Computed values

When PtCu5 (space group Cmmm) is calculated with DFT (LDA), the N(E) within ~0.2 eV of EF is 0.312 states/eV per atom.